Simulation summary

We ran LDA on anatase-type TiO2 containing 2 interstitial H and 1 Ti-site Sr for every 8 formula units (relaxed to zero stress, lowest-energy configuration sampled) (remark: the same calculation in r2SCAN+rVV10 missed its lab check; the rutile cell is partly reconstructed; these methods wrongly put other TiO2 phases below rutile) and found that its energy relative to the rutile phase is -85.8 meV per formula unit. We ran HSE06 on r²SCAN+rVV10 geometries on Sn-substituted α-PbO2-type TiO2 (6 Sn_Ti per 8 f.u.) (quasi-random site occupation (one cell), zero-stress geometry) (remark: the same calculation in r2SCAN+rVV10 missed its lab check; these methods wrongly put other TiO2 phases below rutile; the α-PbO2-type cell's phonons weren't tested) and found that its energy relative to the rutile phase is 6.4 meV per formula unit. When Sn-doped anatase TiO2 (7 Sn replacing Ti per 8 f.u.) (quasi-random site occupation (one cell), zero-stress geometry) is calculated with r²SCAN+rVV10 (remark: this method missed its lab check; these methods wrongly put other TiO2 phases below rutile), the energy relative to the rutile phase is 264.1 meV per formula unit. We ran HSE06 on r²SCAN+rVV10 geometries on the anatase polymorph of TiO2 with 1 Dy and 1 Ta incorporated substitutionally at Ti sites for every 8 formula units (relaxed to zero stress, lowest-energy configuration sampled) (remark: the same calculation in r2SCAN+rVV10 missed its lab check; these methods wrongly put other TiO2 phases below rutile) and found that its energy relative to the rutile phase is -104.1 meV per formula unit. We ran r²SCAN+rVV10 on α-PbO2-type TiO2 co-doped with 1 Sc on Ti sites and 1 F on O sites in 16 formula units (relaxed to zero stress, lowest-energy configuration sampled) (remark: this method missed its lab check; these methods wrongly put other TiO2 phases below rutile; the α-PbO2-type cell's phonons weren't tested) and found that its energy relative to the rutile phase is -21.6 meV per formula unit. When Ti-site co-substituted α-PbO2-type TiO2 (1 La + 1 Sb, 8-f.u. cell) (relaxed to zero stress, lowest-energy configuration sampled) is calculated with LDA (remark: the same calculation in r2SCAN+rVV10 missed its lab check; the rutile cell is partly reconstructed; functionals give different forms of the rutile cell; the α-PbO2-type cell is partly reconstructed; these methods wrongly put other TiO2 phases below rutile; the α-PbO2-type cell's phonons weren't tested), the energy relative to the rutile phase is -112.5 meV per formula unit. We ran GGA-PBEsol on brookite-type TiO2 in which cerium replaces 1 of the titanium atoms in 8 formula units (at zero stress) (remark: the same calculation in r2SCAN+rVV10 missed its lab check; these methods wrongly put other TiO2 phases below rutile; the brookite cell's phonons weren't tested) and found that its energy relative to the rutile phase is -60.7 meV per formula unit. We ran HSE06 on r²SCAN+rVV10 geometries on anatase-type TiO2 containing 1 interstitial Li and 1 Ti-site Ga for every 8 formula units (relaxed to zero stress, lowest-energy configuration sampled) (remark: the same calculation in r2SCAN+rVV10 missed its lab check; these methods wrongly put other TiO2 phases below rutile) and found that its energy relative to the rutile phase is -117.4 meV per formula unit. We ran r²SCAN+rVV10 on brookite TiO2 with 2 Ca for Ti and 2 O vacancies in 8 formula units (relaxed to zero stress, lowest-energy configuration sampled) (remark: this method missed its lab check; the rutile cell is probably only metastable; the rutile cell is partly reconstructed; the brookite cell is probably only metastable; the brookite cell is partly reconstructed; these methods wrongly put other TiO2 phases below rutile; the brookite cell's phonons weren't tested) and found that its energy relative to the rutile phase is -117.1 meV per formula unit. We ran HSE06 on r²SCAN+rVV10 geometries on anatase TiO2 with 2 In for Ti and 1 W for Ti in 8 formula units (lowest arrangement found, stress-free) (remark: the same calculation in r2SCAN+rVV10 missed its lab check; these methods wrongly put other TiO2 phases below rutile) and found that its energy relative to the rutile phase is -23.8 meV per formula unit. We ran r²SCAN+rVV10 on brookite TiO2 with 1 Be substituting for Ti and 1 O vacancy per 16 formula units (relaxed to zero stress, lowest-energy configuration sampled) (remark: this method missed its lab check; the rutile cell is partly reconstructed; the rutile cell can't hold a distortion that may lower it; the brookite cell is partly reconstructed; these methods wrongly put other TiO2 phases below rutile; the brookite cell's phonons weren't tested) and found that its energy relative to the rutile phase is 2.9 meV per formula unit. When the anatase polymorph of TiO2 with 1 Y and 1 Sb incorporated substitutionally at Ti sites for every 8 formula units (relaxed to zero stress, lowest-energy configuration sampled) is calculated with LDA (remark: the same calculation in r2SCAN+rVV10 missed its lab check; these methods wrongly put other TiO2 phases below rutile), the energy relative to the rutile phase is 7.5 meV per formula unit. When Ge-doped anatase TiO2 (1 Ge replacing Ti per 16 f.u.) (at zero stress) is calculated with LDA (remark: the same calculation in r2SCAN+rVV10 missed its lab check; these methods wrongly put other TiO2 phases below rutile), the energy relative to the rutile phase is -21.3 meV per formula unit. We ran r²SCAN+rVV10 on anatase TiO2:Sc (2 Sc replacing Ti, 1 O vacancy, 8-formula-unit cell) (relaxed to zero stress, lowest-energy configuration sampled) (remark: this method missed its lab check; the anatase cell is probably only metastable; the anatase cell is partly reconstructed; these methods wrongly put other TiO2 phases below rutile) and found that its energy relative to the rutile phase is -35.4 meV per formula unit. We ran LDA on anatase TiO2:Ba (1 Ba replacing Ti, 1 O vacancy, 16-formula-unit cell) (relaxed to zero stress, lowest-energy configuration sampled) (remark: the same calculation in r2SCAN+rVV10 missed its lab check; the rutile cell is partly reconstructed; the rutile cell can't hold a distortion that may lower it; the anatase cell is partly reconstructed; these methods wrongly put other TiO2 phases below rutile) and found that its energy relative to the rutile phase is -28.3 meV per formula unit. When anatase-phase TiO2 with 2 Zn substituted for Ti and 2 O atoms removed in a cell of 8 formula units (relaxed to zero stress, lowest-energy configuration sampled) is calculated with LDA (remark: the same calculation in r2SCAN+rVV10 missed its lab check; the rutile cell is probably only metastable; the anatase cell is probably only metastable; the anatase cell is partly reconstructed; these methods wrongly put other TiO2 phases below rutile), the energy relative to the rutile phase is -139.7 meV per formula unit. When anatase TiO2 with 1 Gd for Ti and 1 F for O in 8 formula units (lowest arrangement found, stress-free) is calculated with GGA-PBEsol (remark: the same calculation in r2SCAN+rVV10 missed its lab check; these methods wrongly put other TiO2 phases below rutile), the energy relative to the rutile phase is -86.4 meV per formula unit. We ran r²SCAN+rVV10 on brookite TiO2 with 2 Gd substituting for Ti and 1 O vacancy per 16 formula units (relaxed to zero stress, lowest-energy configuration sampled) (remark: this method missed its lab check; the rutile cell is partly reconstructed; the rutile cell can't hold a distortion that may lower it; the brookite cell is partly reconstructed; these methods wrongly put other TiO2 phases below rutile; the brookite cell's phonons weren't tested) and found that its energy relative to the rutile phase is -29.6 meV per formula unit. We ran r²SCAN+rVV10 on Te-substituted α-PbO2-type TiO2 (2 Te_Ti per 8 f.u.) (quasi-random site occupation (one cell), zero-stress geometry) (remark: this method missed its lab check; these methods wrongly put other TiO2 phases below rutile; the α-PbO2-type cell's phonons weren't tested) and found that its energy relative to the rutile phase is -60.1 meV per formula unit. We ran GGA-PBEsol on α-PbO2-type TiO2 with 2 Sn for Ti in 8 formula units (one quasi-random cell, stress-free) (remark: the same calculation in r2SCAN+rVV10 missed its lab check; these methods wrongly put other TiO2 phases below rutile; the α-PbO2-type cell's phonons weren't tested) and found that its energy relative to the rutile phase is -35.5 meV per formula unit. We ran GGA-PBEsol on S-doped anatase TiO2 (1 S replacing O per 8 f.u.) (at zero stress) (remark: the same calculation in r2SCAN+rVV10 missed its lab check; these methods wrongly put other TiO2 phases below rutile) and found that its energy relative to the rutile phase is -46.9 meV per formula unit. We ran GGA-PBEsol on TiO2:Al (α-PbO2 structure, 2 Al_Ti and 1 V_O in the 12-f.u. cell) (quasi-random site occupation (one cell), zero-stress geometry) (remark: the same calculation in r2SCAN+rVV10 missed its lab check; these methods wrongly put other TiO2 phases below rutile; the α-PbO2-type cell's phonons weren't tested) and found that its energy relative to the rutile phase is 6.7 meV per formula unit. When anatase TiO2 with 1 Mg for Ti and 1 interstitial Mg in 8 formula units (lowest arrangement found, stress-free) is calculated with LDA (remark: the same calculation in r2SCAN+rVV10 missed its lab check; these methods wrongly put other TiO2 phases below rutile), the energy relative to the rutile phase is -68.4 meV per formula unit. When brookite TiO2 with 2 Lu substituting for Ti and 1 O vacancy per 8 formula units (relaxed to zero stress, lowest-energy configuration sampled) is calculated with r²SCAN+rVV10 (remark: this method missed its lab check; the brookite cell is partly reconstructed; these methods wrongly put other TiO2 phases below rutile; the brookite cell's phonons weren't tested), the energy relative to the rutile phase is -133.5 meV per formula unit. We ran GGA-PBEsol on anatase TiO2:Be (1 Be replacing Ti, 1 O vacancy, 12-formula-unit cell) (relaxed to zero stress, lowest-energy configuration sampled) (remark: the same calculation in r2SCAN+rVV10 missed its lab check; these methods wrongly put other TiO2 phases below rutile) and found that its energy relative to the rutile phase is -61.2 meV per formula unit. We ran HSE06 on r²SCAN+rVV10 geometries on Ti-site co-substituted α-PbO2-type TiO2 (2 Mg + 4 Ta, 12-f.u. cell) (relaxed to zero stress, lowest-energy configuration sampled) (remark: the same calculation in r2SCAN+rVV10 missed its lab check; these methods wrongly put other TiO2 phases below rutile; the α-PbO2-type cell's phonons weren't tested) and found that its energy relative to the rutile phase is -3.1 meV per formula unit. We ran r²SCAN+rVV10 on TiO2:Be (α-PbO2 structure, 1 Be_Ti and 1 V_O in the 8-f.u. cell) (relaxed to zero stress, lowest-energy configuration sampled) (remark: this method missed its lab check; the α-PbO2-type cell is partly reconstructed; these methods wrongly put other TiO2 phases below rutile; the α-PbO2-type cell's phonons weren't tested) and found that its energy relative to the rutile phase is -13.0 meV per formula unit. When the anatase polymorph of TiO2 with 1 Y and 1 Ta incorporated substitutionally at Ti sites for every 16 formula units (relaxed to zero stress, lowest-energy configuration sampled) is calculated with r²SCAN+rVV10 (remark: this method missed its lab check; the rutile cell can't hold a distortion that may lower it; these methods wrongly put other TiO2 phases below rutile), the energy relative to the rutile phase is 9.7 meV per formula unit. We ran GGA-PBEsol on anatase-type TiO2 containing 2 interstitial H and 1 Ti-site Zn for every 8 formula units (relaxed to zero stress, lowest-energy configuration sampled) (remark: the same calculation in r2SCAN+rVV10 missed its lab check; these methods wrongly put other TiO2 phases below rutile) and found that its energy relative to the rutile phase is -16.3 meV per formula unit. We ran LDA on anatase TiO2 with 1 Mg for Ti and 1 O vacancy in 16 formula units (lowest arrangement found, stress-free) (remark: the same calculation in r2SCAN+rVV10 missed its lab check; these methods wrongly put other TiO2 phases below rutile) and found that its energy relative to the rutile phase is -10.9 meV per formula unit. We ran LDA on Ti-site co-substituted α-PbO2-type TiO2 (1 Lu + 1 Ta, 8-f.u. cell) (relaxed to zero stress, lowest-energy configuration sampled) (remark: the same calculation in r2SCAN+rVV10 missed its lab check; functionals give different forms of the α-PbO2-type cell; these methods wrongly put other TiO2 phases below rutile; the α-PbO2-type cell's phonons weren't tested) and found that its energy relative to the rutile phase is -84.1 meV per formula unit. When anatase-type TiO2 containing 2 interstitial Li and 2 Ti-site La for every 8 formula units (relaxed to zero stress, lowest-energy configuration sampled) is calculated with r²SCAN+rVV10 (remark: this method missed its lab check; the anatase cell is partly reconstructed; these methods wrongly put other TiO2 phases below rutile), the energy relative to the rutile phase is -160.1 meV per formula unit.